Relaxed structures from a DFT study of P on Te's site in Mg3CdTe4 (P-43m)

They can include metastable forms and reference structures, such as a clean host or a free molecule. Learned potentials proposed many of the starting structures, and made any amorphous part.

A periodic cell (Cd6Mg18PTe23, charge +1), relaxed in r2SCAN+rVV10 with forces of up to 0.12 eV/Å left:
48
Lattice="6.4584 -6.4584 6.4584 6.4584 -6.4584 -6.4584 6.4584 12.9167 0" pbc="T T T"
P 7.753 -4.115 -5.512
Te 11.366 4.966 -4.875
Te 8.155 1.589 -4.84
Mg 6.466 -3.154 -3.533
Mg 12.898 3.249 -3.325
Mg 9.74 6.515 -3.251
Mg 9.752 -0.031 -3.239
Mg 6.562 3.195 -3.232
Mg 9.997 -6.789 -2.934
Te 8.154 -1.754 -1.765
Te 4.901 -4.706 -1.749
Te 4.95 1.565 -1.66
Te 11.325 1.631 -1.67
Te 17.457 1.604 -1.672
Te 8.169 4.827 -1.683
Te 11.365 -4.857 -1.593
Te 14.579 -1.666 -1.6
Te 14.43 4.875 -1.649
Te 1.555 -1.528 -1.492
Mg 3.257 -3.199 -0.068
Cd 6.602 -0.117 -0.108
Cd 12.911 -12.567 0.001
Cd 6.383 -6.345 0
Mg 9.652 -3.285 -0.015
Cd 12.943 0 -0.02
Mg 9.734 3.231 -0.046
Mg 15.986 3.246 0.009
Cd 6.559 6.436 -0.044
Mg 16.2 -3.164 0.064
Cd 12.812 -6.53 0.213
Mg 3.625 2.943 0.284
Te 4.923 -1.653 1.601
Te 11.337 -1.743 1.589
Te 8.117 1.594 1.582
Te 11.296 4.825 1.606
Te 8.12 8.129 1.573
Te 10.999 -8.035 1.714
Te 8.042 -4.775 1.673
Te 14.475 1.644 1.696
Te 4.993 4.834 1.689
Mg 10.116 0.297 2.9
Mg 9.593 6.385 3.136
Mg 6.312 -3.378 3.321
Mg 6.561 3.187 3.271
Mg 12.94 3.332 3.3
Mg 9.552 -6.384 3.353
Te 11.327 1.67 4.894
Te 7.755 -2.329 5.553

A periodic cell (Cd6Mg18PTe23, charge +2, net moment 1 μB), relaxed in HSE06:
48
Lattice="6.4584 -6.4584 6.4584 6.4584 -6.4584 -6.4584 6.4584 12.9167 0" pbc="T T T"
Te 8.052 1.615 -4.737
Te 11.226 4.822 -4.748
P 8.515 -4.16 -4.129
Mg 6.075 -3.517 -3.538
Mg 9.877 0.047 -3.445
Mg 12.906 3.202 -3.218
Mg 9.581 6.491 -3.229
Mg 9.605 -6.276 -3.075
Te 8.651 -2.431 -2.422
Te 8.072 4.796 -1.671
Te 14.479 4.882 -1.663
Te 11.232 -11.167 -1.643
Te 11.52 -4.895 -1.629
Te 14.633 -1.598 -1.581
Te 11.272 1.584 -1.637
Te 4.66 1.713 -1.569
Te 11.193 8.074 -1.594
Mg 9.701 3.248 -0.058
Cd 6.553 6.533 -0.078
Mg 9.846 -3.489 0.028
Mg 3.191 -3.164 0.01
Cd 12.913 -0.035 -0.002
Mg 16.025 3.298 -0.011
Cd 12.851 6.423 0.017
Cd 13.023 -6.542 0.063
Mg 16.106 -3.275 0.063
Mg 3.166 3.34 0.21
Cd 6.057 0.418 0.412
Te 11.18 -8.025 1.613
Te 8.01 -4.793 1.6
Te 11.236 -1.679 1.581
Te 8.205 1.601 1.631
Te 14.499 1.653 1.611
Te 5.061 4.82 1.594
Te 11.224 4.83 1.647
Te 8.097 8.147 1.622
Te 4.679 -1.558 1.737
Mg 9.589 -6.389 3.234
Mg 6.455 -3.153 3.221
Mg 12.853 3.208 3.2
Mg 9.661 6.512 3.209
Mg 12.837 -3.22 3.264
Mg 9.731 -0.069 3.278
Mg 6.639 3.247 3.265
Te 11.254 1.642 4.846
Te 14.516 4.827 4.79
Te 8.127 -1.689 4.864
Cd 12.458 6.104 6.085

A periodic cell (Cd6Mg18PTe23, charge +1), relaxed in HSE06:
48
Lattice="6.4584 -6.4584 6.4584 6.4584 -6.4584 -6.4584 6.4584 12.9167 0" pbc="T T T"
Te 11.235 4.807 -4.766
Te 8.11 1.559 -4.713
P 8.381 -4.153 -4.157
Mg 6.084 -3.484 -3.491
Mg 9.861 -0.112 -3.351
Mg 12.908 3.202 -3.201
Mg 9.598 6.479 -3.241
Mg 9.577 -6.143 -3.121
Te 8.435 -2.344 -2.333
Te 11.236 -11.166 -1.662
Te 8.035 -7.998 -1.697
Te 8.09 4.776 -1.688
Te 11.533 -4.905 -1.602
Te 14.64 -1.62 -1.582
Te 11.274 1.571 -1.64
Te 4.666 1.718 -1.568
Te 11.147 8.067 -1.58
Mg 9.816 -3.397 -0.091
Cd 6.568 6.524 -0.103
Mg 3.202 -3.152 0.036
Cd 12.913 -0.044 -0.003
Mg 9.707 3.227 -0.049
Mg 16.027 3.322 -0.04
Cd 12.871 6.46 0.001
Cd 13.03 -6.562 0.079
Mg 16.108 -3.309 0.066
Mg 3.172 3.295 0.318
Cd 6.073 0.377 0.373
Te 11.148 -8.023 1.606
Te 8.033 -4.748 1.576
Te 11.258 -1.699 1.585
Te 8.2 1.583 1.636
Te 14.517 1.653 1.594
Te 5.096 4.835 1.574
Te 11.246 4.834 1.633
Te 8.094 8.142 1.627
Te 4.672 -1.536 1.766
Mg 9.595 -6.362 3.211
Mg 12.864 -3.268 3.244
Mg 6.478 -3.13 3.222
Mg 12.879 3.215 3.191
Mg 9.666 6.497 3.207
Mg 9.735 -0.096 3.274
Mg 6.602 3.237 3.264
Te 11.271 1.641 4.821
Te 14.529 4.842 4.792
Te 8.165 -1.715 4.896
Cd 12.487 6.14 6.106

A periodic cell (Cd6Mg18PTe23, net moment 1 μB), relaxed in HSE06 with forces of up to 0.11 eV/Å left:
48
Lattice="6.4584 -6.4584 6.4584 6.4584 -6.4584 -6.4584 6.4584 12.9167 0" pbc="T T T"
Cd 6.549 -6.382 -6.168
P 8.072 -4.8 -4.836
Te 11.294 -1.601 -4.784
Te 11.246 4.808 -4.808
Mg 9.614 -6.388 -3.5
Mg 6.505 -3.293 -3.477
Mg 9.656 0.022 -3.226
Mg 12.909 3.221 -3.24
Mg 9.656 6.471 -3.237
Te 8.1 -8.021 -1.742
Te 4.869 -4.806 -1.727
Te 11.205 -4.848 -1.732
Te 8.059 -1.695 -1.723
Te 14.537 -1.621 -1.624
Te 11.266 1.645 -1.627
Te 8.075 4.823 -1.632
Te 11.34 -11.298 -1.52
Te 1.6 -1.579 -1.532
Te 4.762 1.648 -1.546
Cd 6.46 -6.447 -0.05
Mg 9.649 -9.638 -0.045
Cd 12.851 -6.453 -0.05
Mg 3.265 -3.251 -0.041
Mg 9.659 -3.246 -0.041
Mg 16.109 -3.239 0.006
Cd 6.466 -0.048 -0.046
Cd 12.893 0.012 0.021
Mg 9.675 3.235 0.023
Cd 6.467 6.469 0.012
Mg 3.173 3.167 0.233
Te 11.224 -8.055 1.619
Te 8.078 -4.829 1.634
Te 14.48 -4.823 1.631
Te 4.854 -1.675 1.618
Te 11.246 -1.651 1.623
Te 8.085 1.592 1.636
Te 14.522 1.685 1.636
Te 11.289 4.853 1.629
Te 8.132 8.088 1.645
Mg 6.463 3.224 3.232
Mg 9.656 -6.446 3.28
Mg 6.465 -3.248 3.279
Mg 12.856 -3.234 3.266
Mg 9.67 -0.039 3.266
Mg 12.9 3.278 3.274
Mg 9.728 6.47 3.283
Te 11.268 1.632 4.837
Te 8.103 -1.692 4.919

A periodic cell (Cd6Mg18PTe23, charge -1), relaxed in HSE06:
48
Lattice="6.4584 -6.4584 6.4584 6.4584 -6.4584 -6.4584 6.4584 12.9167 0" pbc="T T T"
Cd 6.69 -6.24 -6.238
Te 11.245 -1.675 -4.853
Te 11.324 4.867 -4.864
P 8.125 -4.794 -4.792
Te 8.078 1.628 -4.837
Mg 9.514 -6.296 -3.403
Mg 6.626 -3.398 -3.407
Mg 12.883 -3.239 -3.231
Mg 9.677 -0.029 -3.239
Mg 6.442 3.211 -3.217
Mg 12.914 3.258 -3.241
Mg 9.725 6.459 -3.236
Te 8.124 -8.072 -1.673
Te 11.248 -4.855 -1.663
Te 4.856 -4.79 -1.67
Te 8.066 -1.666 -1.667
Te 11.278 1.631 -1.65
Te 1.603 -1.591 -1.593
Te 14.553 -1.643 -1.646
Te 4.785 1.655 -1.607
Te 8.097 4.825 -1.644
Mg 9.72 -9.673 -0.032
Cd 6.472 -6.451 -0.038
Cd 12.89 -6.492 -0.029
Mg 3.245 -3.207 -0.028
Mg 9.679 -3.237 -0.025
Mg 16.161 -3.214 0.017
Cd 6.425 -0.035 -0.026
Cd 12.928 0.007 -0.001
Mg 9.683 3.221 0.003
Cd 6.444 6.44 0.016
Mg 3.051 3.046 0.158
Te 8.094 -4.826 1.642
Te 11.281 -1.638 1.628
Te 8.075 1.616 1.627
Te 14.566 1.652 1.633
Te 11.286 4.83 1.623
Te 8.103 8.095 1.629
Te 11.307 -8.127 1.66
Te 4.784 -1.613 1.663
Mg 9.698 -6.484 3.241
Mg 6.433 -3.222 3.241
Mg 9.67 -0.02 3.24
Mg 12.934 3.256 3.245
Mg 9.713 6.479 3.247
Te 8.117 -1.678 4.848
Te 11.28 1.633 4.818
Te 4.875 -4.862 4.867

A periodic cell (Cd6Mg18PTe23, net moment 1 μB), relaxed in HSE06:
48
Lattice="6.4584 -6.4584 6.4584 6.4584 -6.4584 -6.4584 6.4584 12.9167 0" pbc="T T T"
Cd 6.576 -6.342 -6.26
P 7.981 -4.782 -4.831
Te 11.29 -1.647 -4.805
Te 11.282 4.834 -4.841
Mg 9.661 -6.309 -3.462
Mg 6.519 -3.298 -3.375
Mg 9.674 0.006 -3.242
Mg 6.44 3.22 -3.212
Mg 12.919 3.244 -3.249
Mg 9.686 6.474 -3.25
Te 8.12 -7.98 -1.767
Te 4.844 -4.799 -1.681
Te 11.251 -4.83 -1.694
Te 8.087 -1.674 -1.688
Te 11.317 -11.306 -1.581
Te 14.56 -1.625 -1.625
Te 4.803 1.623 -1.591
Te 11.282 1.64 -1.647
Te 8.105 4.814 -1.638
Te 8.05 11.317 -1.579
Mg 9.679 -9.626 -0.076
Cd 12.881 -6.479 -0.039
Cd 6.463 -6.449 -0.038
Mg 3.233 -3.231 -0.029
Mg 9.68 -3.234 -0.017
Mg 16.146 -3.232 0.003
Cd 6.483 -0.043 -0.031
Cd 12.915 0.018 0.009
Mg 9.683 3.205 0.019
Cd 6.469 6.442 0.003
Mg 3.223 3.059 0.211
Te 11.252 -8.083 1.629
Te 8.086 -4.822 1.634
Te 14.516 -4.831 1.616
Te 4.83 -1.637 1.628
Te 11.277 -1.643 1.632
Te 14.558 1.686 1.607
Te 11.299 4.826 1.617
Te 8.114 8.082 1.639
Te 8.103 1.576 1.662
Mg 6.486 3.229 3.236
Mg 12.918 3.244 3.249
Mg 9.724 6.456 3.246
Mg 9.663 -6.471 3.256
Mg 6.457 -3.239 3.263
Mg 9.679 -0.071 3.293
Te 11.281 1.616 4.83
Te 8.122 -1.748 4.944

A periodic cell (Cd6Mg18PTe23, charge +3), relaxed in HSE06:
48
Lattice="6.4584 -6.4584 6.4584 6.4584 -6.4584 -6.4584 6.4584 12.9167 0" pbc="T T T"
Te 11.184 4.876 -4.69
Te 11.309 -1.827 -4.566
P 8.358 -4.338 -4.25
Mg 5.994 -3.759 -3.659
Mg 9.907 0.477 -3.58
Mg 9.612 -6.304 -3.14
Mg 12.889 3.307 -3.146
Mg 9.5 6.468 -3.121
Te 9.133 -2.394 -2.903
Te 11.245 -11.139 -1.627
Te 8.061 -8.013 -1.624
Te 11.57 -5.085 -1.612
Te 14.607 -1.511 -1.623
Te 4.718 1.604 -1.602
Te 11.274 1.665 -1.58
Te 11.151 8.056 -1.551
Te 7.934 4.78 -1.525
Cd 6.641 6.847 -0.221
Mg 10.047 -3.497 -0.036
Mg 3.166 -3.144 0.003
Cd 12.936 0.013 0.03
Mg 9.69 3.288 0.029
Mg 16.035 3.301 0.029
Cd 12.883 6.458 0.018
Cd 13.034 -6.721 0.118
Mg 16.061 -3.121 0.06
Mg 3.081 3.045 0.13
Cd 6.072 0.324 0.419
Te 8.084 -4.709 1.497
Te 14.399 -4.727 1.593
Te 11.255 -1.635 1.573
Te 8.199 1.567 1.629
Te 11.191 -8.085 1.704
Te 4.694 -1.626 1.745
Te 14.497 1.662 1.671
Te 11.247 4.879 1.66
Te 8.055 8.205 1.696
Mg 9.541 -6.388 3.184
Mg 6.502 -3.182 3.21
Mg 12.835 3.239 3.218
Mg 9.7 6.561 3.205
Mg 12.777 -3.202 3.279
Mg 9.7 -0.104 3.275
Mg 6.743 3.071 3.435
Te 11.135 1.703 4.845
Te 14.481 4.86 4.808
Te 8.186 -1.76 4.888
Cd 12.437 6.134 6.126

A periodic cell (Cd6Mg18PTe23, charge +3), relaxed in DD-RSH-CAM:
48
Lattice="6.4584 -6.4584 6.4584 6.4584 -6.4584 -6.4584 6.4584 12.9167 0" pbc="T T T"
Te 11.181 4.872 -4.688
Te 11.302 -1.836 -4.554
P 8.356 -4.336 -4.25
Mg 5.993 -3.756 -3.656
Mg 9.905 0.477 -3.576
Mg 9.613 -6.304 -3.14
Mg 12.891 3.309 -3.148
Mg 9.5 6.465 -3.124
Te 9.131 -2.397 -2.904
Te 11.241 -11.136 -1.632
Te 8.065 -8.016 -1.628
Te 11.567 -5.077 -1.615
Te 14.612 -1.514 -1.624
Te 4.714 1.61 -1.604
Te 11.271 1.672 -1.585
Te 11.144 8.059 -1.555
Te 7.94 4.776 -1.531
Cd 6.641 6.843 -0.22
Mg 10.048 -3.497 -0.031
Mg 3.167 -3.143 0.005
Cd 12.934 0.015 0.03
Mg 9.689 3.288 0.029
Mg 16.034 3.299 0.026
Cd 12.882 6.46 0.019
Cd 13.034 -6.718 0.118
Mg 16.062 -3.122 0.058
Mg 3.078 3.047 0.128
Cd 6.08 0.318 0.411
Te 8.089 -4.707 1.504
Te 14.404 -4.721 1.596
Te 11.253 -1.64 1.579
Te 8.203 1.571 1.633
Te 11.186 -8.09 1.704
Te 4.691 -1.627 1.747
Te 14.501 1.666 1.675
Te 11.241 4.875 1.664
Te 8.058 8.209 1.698
Mg 9.544 -6.391 3.186
Mg 6.5 -3.182 3.209
Mg 12.835 3.239 3.216
Mg 9.697 6.562 3.204
Mg 12.778 -3.203 3.281
Mg 9.701 -0.102 3.275
Mg 6.749 3.071 3.437
Te 11.133 1.707 4.841
Te 14.486 4.853 4.803
Te 8.189 -1.762 4.882
Cd 12.44 6.134 6.126

A periodic cell (Cd6Mg18PTe23, charge +2, net moment 1 μB), relaxed in DD-RSH-CAM with forces of up to 0.11 eV/Å left:
48
Lattice="6.4584 -6.4584 6.4584 6.4584 -6.4584 -6.4584 6.4584 12.9167 0" pbc="T T T"
Te 8.055 1.619 -4.735
Te 11.223 4.819 -4.745
P 8.522 -4.155 -4.125
Mg 6.073 -3.512 -3.532
Mg 9.879 0.05 -3.447
Mg 12.905 3.202 -3.218
Mg 9.579 6.487 -3.23
Mg 9.607 -6.28 -3.071
Te 8.653 -2.436 -2.424
Te 8.076 4.791 -1.674
Te 14.481 4.878 -1.666
Te 11.228 -11.164 -1.647
Te 11.516 -4.888 -1.633
Te 14.638 -1.602 -1.583
Te 11.268 1.588 -1.64
Te 4.658 1.716 -1.572
Te 11.186 8.075 -1.599
Mg 9.7 3.247 -0.057
Cd 6.553 6.531 -0.08
Mg 9.848 -3.491 0.032
Mg 3.19 -3.164 0.011
Cd 12.912 -0.035 -0.002
Mg 16.024 3.297 -0.013
Cd 12.85 6.423 0.019
Cd 13.022 -6.541 0.062
Mg 16.106 -3.274 0.064
Mg 3.168 3.345 0.205
Cd 6.064 0.415 0.408
Te 11.175 -8.03 1.615
Te 8.014 -4.79 1.605
Te 11.233 -1.683 1.586
Te 8.208 1.606 1.636
Te 14.503 1.658 1.615
Te 5.056 4.816 1.598
Te 8.1 8.15 1.626
Te 4.676 -1.56 1.738
Te 11.22 4.826 1.651
Mg 9.59 -6.39 3.236
Mg 6.453 -3.153 3.222
Mg 12.853 3.207 3.2
Mg 9.66 6.512 3.209
Mg 12.838 -3.22 3.264
Mg 9.731 -0.067 3.276
Mg 6.64 3.249 3.265
Te 11.249 1.646 4.843
Te 14.521 4.822 4.785
Te 8.13 -1.691 4.858
Cd 12.458 6.102 6.084

A periodic cell (Cd6Mg18PTe23, charge +1), relaxed in DD-RSH-CAM:
48
Lattice="6.4584 -6.4584 6.4584 6.4584 -6.4584 -6.4584 6.4584 12.9167 0" pbc="T T T"
Te 11.232 4.803 -4.763
Te 8.112 1.563 -4.711
P 8.381 -4.153 -4.156
Mg 6.085 -3.481 -3.487
Mg 9.859 -0.11 -3.351
Mg 12.908 3.204 -3.201
Mg 9.597 6.476 -3.241
Mg 9.577 -6.144 -3.12
Te 8.442 -2.35 -2.339
Te 11.232 -11.164 -1.667
Te 8.039 -8.002 -1.7
Te 8.093 4.771 -1.691
Te 11.529 -4.898 -1.605
Te 14.644 -1.624 -1.585
Te 11.27 1.575 -1.644
Te 4.664 1.722 -1.57
Te 11.141 8.071 -1.585
Mg 9.815 -3.395 -0.09
Cd 6.567 6.522 -0.102
Mg 3.202 -3.151 0.036
Cd 12.913 -0.044 -0.002
Mg 9.707 3.226 -0.048
Mg 16.027 3.321 -0.041
Cd 12.87 6.461 0.001
Cd 13.029 -6.562 0.079
Mg 16.109 -3.309 0.067
Mg 3.171 3.297 0.317
Cd 6.08 0.371 0.366
Te 11.143 -8.029 1.61
Te 8.038 -4.745 1.581
Te 11.255 -1.704 1.59
Te 8.202 1.588 1.64
Te 14.522 1.657 1.598
Te 5.091 4.831 1.58
Te 11.242 4.83 1.637
Te 8.097 8.146 1.632
Te 4.669 -1.538 1.768
Mg 9.596 -6.362 3.213
Mg 12.864 -3.269 3.244
Mg 6.476 -3.13 3.223
Mg 12.879 3.214 3.191
Mg 9.664 6.497 3.206
Mg 9.735 -0.095 3.273
Mg 6.604 3.238 3.265
Te 11.267 1.644 4.817
Te 14.533 4.838 4.788
Te 8.168 -1.717 4.891
Cd 12.491 6.142 6.11

A periodic cell (Cd6Mg18PTe23, net moment 1 μB), relaxed in DD-RSH-CAM with forces of up to 0.14 eV/Å left:
48
Lattice="6.4584 -6.4584 6.4584 6.4584 -6.4584 -6.4584 6.4584 12.9167 0" pbc="T T T"
Cd 6.539 -6.393 -6.17
P 8.08 -4.792 -4.83
Te 11.294 -1.601 -4.777
Te 11.238 4.8 -4.797
Mg 9.618 -6.394 -3.5
Mg 6.499 -3.288 -3.477
Mg 9.656 0.023 -3.226
Mg 12.909 3.219 -3.238
Mg 9.654 6.47 -3.236
Te 8.104 -8.026 -1.747
Te 4.864 -4.803 -1.731
Te 11.199 -4.842 -1.739
Te 8.065 -1.702 -1.729
Te 14.54 -1.625 -1.628
Te 11.261 1.648 -1.63
Te 8.077 4.818 -1.635
Te 11.338 -11.294 -1.524
Te 1.606 -1.581 -1.537
Te 4.758 1.653 -1.549
Cd 12.851 -6.452 -0.051
Mg 9.648 -9.638 -0.046
Cd 6.459 -6.448 -0.049
Mg 3.265 -3.252 -0.041
Mg 9.659 -3.246 -0.04
Mg 16.11 -3.238 0.006
Cd 6.468 -0.049 -0.047
Cd 12.893 0.012 0.021
Mg 9.675 3.235 0.023
Cd 6.467 6.469 0.011
Mg 3.18 3.175 0.234
Te 11.219 -8.058 1.619
Te 8.082 -4.825 1.638
Te 14.484 -4.819 1.635
Te 4.851 -1.68 1.618
Te 11.243 -1.655 1.627
Te 8.089 1.597 1.639
Te 14.525 1.689 1.64
Te 11.284 4.849 1.633
Te 8.135 8.091 1.649
Mg 6.463 3.224 3.231
Mg 9.658 -6.445 3.279
Mg 6.465 -3.247 3.278
Mg 12.856 -3.234 3.265
Mg 9.67 -0.039 3.266
Mg 12.9 3.278 3.274
Mg 9.728 6.47 3.283
Te 11.264 1.636 4.833
Te 8.107 -1.696 4.916

A periodic cell (Cd6Mg18PTe23, charge -1), relaxed in DD-RSH-CAM:
48
Lattice="6.4584 -6.4584 6.4584 6.4584 -6.4584 -6.4584 6.4584 12.9167 0" pbc="T T T"
Cd 6.69 -6.241 -6.237
Te 11.321 4.862 -4.858
P 8.128 -4.79 -4.786
Te 11.238 -1.678 -4.848
Te 8.085 1.632 -4.832
Mg 9.514 -6.297 -3.404
Mg 6.624 -3.399 -3.407
Mg 12.883 -3.239 -3.232
Mg 9.677 -0.029 -3.237
Mg 6.441 3.211 -3.217
Mg 12.916 3.259 -3.24
Mg 9.725 6.46 -3.237
Te 8.13 -8.074 -1.677
Te 11.242 -4.852 -1.669
Te 4.851 -4.789 -1.674
Te 8.068 -1.673 -1.672
Te 14.558 -1.646 -1.653
Te 11.275 1.637 -1.654
Te 8.102 4.821 -1.65
Te 1.608 -1.593 -1.597
Te 4.78 1.658 -1.613
Mg 9.72 -9.673 -0.032
Cd 6.472 -6.451 -0.038
Cd 12.89 -6.491 -0.03
Mg 3.245 -3.207 -0.028
Mg 9.679 -3.238 -0.025
Mg 16.161 -3.213 0.017
Cd 6.425 -0.035 -0.027
Cd 12.928 0.006 -0.002
Mg 9.683 3.221 0.004
Cd 6.444 6.439 0.015
Mg 3.05 3.045 0.158
Te 8.097 -4.821 1.648
Te 11.274 -1.641 1.632
Te 8.082 1.619 1.632
Te 14.569 1.657 1.636
Te 11.283 4.826 1.629
Te 8.106 8.1 1.632
Te 11.305 -8.132 1.664
Te 4.782 -1.617 1.666
Mg 9.698 -6.485 3.24
Mg 6.431 -3.223 3.242
Mg 9.67 -0.02 3.243
Mg 12.936 3.257 3.246
Mg 9.713 6.48 3.245
Te 8.119 -1.685 4.843
Te 11.278 1.64 4.814
Te 4.87 -4.86 4.864

A periodic cell (Cd6Mg18PTe23, net moment 1 μB), relaxed in DD-RSH-CAM:
48
Lattice="6.4584 -6.4584 6.4584 6.4584 -6.4584 -6.4584 6.4584 12.9167 0" pbc="T T T"
Cd 6.562 -6.363 -6.263
P 7.979 -4.774 -4.829
Te 11.296 -1.646 -4.793
Te 11.271 4.827 -4.825
Mg 9.67 -6.324 -3.464
Mg 6.51 -3.285 -3.377
Mg 9.677 0.007 -3.239
Mg 6.438 3.218 -3.21
Mg 12.918 3.24 -3.249
Mg 9.679 6.473 -3.247
Te 8.115 -7.982 -1.769
Te 4.842 -4.799 -1.69
Te 11.248 -4.824 -1.702
Te 8.095 -1.679 -1.693
Te 11.314 -11.294 -1.579
Te 1.602 -1.604 -1.583
Te 14.564 -1.628 -1.628
Te 4.8 1.622 -1.589
Te 11.281 1.644 -1.648
Te 8.104 4.808 -1.641
Mg 9.67 -9.625 -0.073
Cd 12.883 -6.474 -0.037
Cd 6.459 -6.445 -0.036
Mg 3.235 -3.235 -0.031
Mg 9.68 -3.236 -0.017
Mg 16.146 -3.233 0.002
Cd 6.492 -0.042 -0.033
Cd 12.914 0.013 0.009
Mg 9.685 3.208 0.018
Cd 6.472 6.444 0.001
Mg 3.234 3.076 0.212
Te 11.247 -8.083 1.623
Te 8.09 -4.82 1.636
Te 14.521 -4.826 1.621
Te 11.273 -1.651 1.636
Te 4.833 -1.647 1.621
Te 14.557 1.687 1.612
Te 11.294 4.825 1.62
Te 8.12 8.086 1.644
Te 8.11 1.582 1.661
Mg 6.493 3.228 3.236
Mg 12.916 3.246 3.249
Mg 9.725 6.457 3.248
Mg 9.664 -6.468 3.255
Mg 6.458 -3.242 3.261
Mg 9.679 -0.071 3.291
Te 11.278 1.619 4.827
Te 8.119 -1.753 4.941
